Zr3AuN [Cmcm] was studied in r²SCAN, where its total DOS at the Fermi energy calculated with SOC equals 0.63 per eV per atom. K4Ce3ThS8 [R-3m] was studied in r2SCAN+rVV10, where its total DOS at the Fermi energy calculated with SOC equals 0.56 per eV per atom. Within r²SCAN, Ta2MnFe3 [P63/mmc] is found to have a total DOS at the Fermi energy calculated with SOC of 0.76 per eV per atom and an E_coh (SOC) of 5.43 eV atom⁻¹. NbAgAu [P4/nmm] was studied in r²SCAN, where its total DOS at the Fermi energy calculated with SOC equals 0.37 per eV per atom. Within r²SCAN, CaAu2ZnGa [I-4m2] is found to have a total DOS at the Fermi energy calculated with SOC of 0.44 per eV per atom. Within r²SCAN, MnCuSb2 [Amm2] is found to have a total DOS at the Fermi energy calculated with SOC of 0.46 per eV per atom. Within r²SCAN, HgCr5Se8 [C2/m] is found to have a total DOS at the Fermi energy calculated with SOC of 0.28 per eV per atom. Within r²SCAN, YPtGa2Al4 [P4/mmm] is found to have a total DOS at the Fermi energy calculated with SOC of 0.17 per eV per atom. PdPt14Cu [Amm2] was studied in r²SCAN, where its total DOS at the Fermi energy calculated with SOC equals 1.45 per eV per atom. LaPtAlN [P4/nmm] was studied in r²SCAN, where its total DOS at the Fermi energy calculated with SOC equals 0.32 per eV per atom and its E_coh (SOC) equals 5.69 eV atom⁻¹. cerium ditelluride [P4/nmm] was studied in r2SCAN+rVV10, where its total DOS at the Fermi energy calculated with SOC equals 0.24 per eV per atom. Within r²SCAN, MgIrAs [P-62m] is found to have a total DOS at the Fermi energy calculated with SOC of 0.24 per eV per atom. Within r2SCAN+rVV10, Ba8Pd3Pt [R-3m] is found to have a total DOS at the Fermi energy calculated with SOC of 0.44 per eV per atom. BaAu2Sn2 [I4/mmm] was studied in r²SCAN, where its total DOS at the Fermi energy calculated with SOC equals 0.42 per eV per atom. Within r²SCAN, Ta2FeRh [P4/mmm] is found to have a total DOS at the Fermi energy calculated with SOC of 1.01 per eV per atom and an E_coh (SOC) of 6.44 eV atom⁻¹. Within r²SCAN, HfAuZn [P-62m] is found to have a total DOS at the Fermi energy calculated with SOC of 0.23 per eV per atom. Within r²SCAN, SrAu4Zn6 [P-6m2] is found to have a total DOS at the Fermi energy calculated with SOC of 0.37 per eV per atom. TiPd15Sn4 [P4/mmm] was studied in r²SCAN, where its total DOS at the Fermi energy calculated with SOC equals 0.20 per eV per atom. Sc2Ir3Al9 [Cmcm] was studied in r²SCAN, where its total DOS at the Fermi energy calculated with SOC equals 0.32 per eV per atom and its E_coh (SOC) equals 5.14 eV atom⁻¹. Within r²SCAN, Nb14RhIr [Cmmm] is found to have a total DOS at the Fermi energy calculated with SOC of 0.84 per eV per atom and an E_coh (SOC) of 6.47 eV atom⁻¹. Within r²SCAN, Sc3Pt2Zn3 [P-62m] is found to have a total DOS at the Fermi energy calculated with SOC of 0.61 per eV per atom and an E_coh (SOC) of 4.14 eV atom⁻¹. Within r²SCAN, Ca2Co3Ir2B4 [Fmmm] is found to have a total DOS at the Fermi energy calculated with SOC of 0.53 per eV per atom and an E_coh (SOC) of 5.47 eV atom⁻¹. Within r²SCAN, Y2Pt4Al3Ge [P-4m2] is found to have a total DOS at the Fermi energy calculated with SOC of 0.33 per eV per atom. SrPtCuIn5 [Imm2] was studied in r²SCAN, where its total DOS at the Fermi energy calculated with SOC equals 0.30 per eV per atom. Within r²SCAN, ScPtGe [P-62m] is found to have a total DOS at the Fermi energy calculated with SOC of 0.26 per eV per atom. Within r²SCAN, La3Ni6Rh2Pt [R-3m] is found to have a total DOS at the Fermi energy calculated with SOC of 0.70 per eV per atom and an E_coh (SOC) of 4.97 eV atom⁻¹. La3Au4In2 [C2/m] was studied in r²SCAN, where its total DOS at the Fermi energy calculated with SOC equals 0.62 per eV per atom. Within r²SCAN, Ti3WIr2 [Cmmm] is found to have a total DOS at the Fermi energy calculated with SOC of 0.36 per eV per atom and an E_coh (SOC) of 6.45 eV atom⁻¹. Within r2SCAN+rVV10, Sb4O6I [C2/m] is found to have a total DOS at the Fermi energy calculated with SOC of 0.24 per eV per atom. Within r²SCAN, HfZrNiIr [F-43m] is found to have a total DOS at the Fermi energy calculated with SOC of 0.79 per eV per atom and an E_coh (SOC) of 6.32 eV atom⁻¹. SrPd2Sn [Pnma] was studied in r²SCAN, where its total DOS at the Fermi energy calculated with SOC equals 0.44 per eV per atom. Hf3Te4 [C2/m] was studied in r2SCAN+rVV10, where its total DOS at the Fermi energy calculated with SOC equals 0.42 per eV per atom.